Simulation summary

At the DFT-r2SCAN level, an O atom (bonded to 1 Ga and 2 Zn; to 1 Ga and 3 Zn without the defect; 2.80 Å from the defect) at an O vacancy holding one H (charge -1; as H on metal; the missing O was bonded to 2 Ga and 1 Zn; nearest metals Zn at 1.8 Å, Ga at 1.8 Å, Ga at 2.4 Å, Ga at 3.0 Å and Ga at 3.2 Å) in amorphous Ga-Zn oxide (Ga:Zn = 2:1) (remark: such values missed their lab check; a learned potential made the glass; it may ionize in a larger cell; metals trap two of the electrons) shows a NQCC C_Q for ¹⁷O of 4.09 MHz and a quadrupolar asymmetry parameter ηQ of 0.20.

At the LAK on r2SCAN geometries level, an O atom (bonded to 3 In and 1 Zn; 2.69 Å from the defect) at an O vacancy holding one H (charge +1; as H on metal; the missing O was bonded to 4 In; nearest metals In at 2.0 Å, In at 2.4 Å, In at 2.4 Å, In at 2.9 Å and In at 3.4 Å) in a-InZnO (In:Zn = 5:1) (remark: such values missed their lab check; a learned potential made the glass; the sign means little, as η is near 1) shows a NQCC C_Q for ¹⁷O of -2.43 MHz.

According to HSE06 on r2SCAN geometries, an O atom (bonded to 3 Ga at 1.81 to 2.04 Å) in a-InGaO (In:Ga = 1:2) (defect-free, quenched sample 5) (remark: such values missed their lab check; a learned potential made the glass) has a NQCC C_Q for ¹⁷O of 5.74 MHz.

According to LAK on r2SCAN geometries, an O atom (bonded to 3 Ga; 3.11 Å from the defect) at interstitial H (charge -1; as a hydroxyl; nearest metals Ga at 2.4 Å, Ga at 2.6 Å, Ga at 2.7 Å, Zn at 3.0 Å and Ga at 3.2 Å) in a-GaZnO (Ga:Zn = 5:1) (remark: such values missed their lab check; a learned potential made the glass; metals trap two of the electrons) has a NQCC C_Q for ¹⁷O of 4.52 MHz.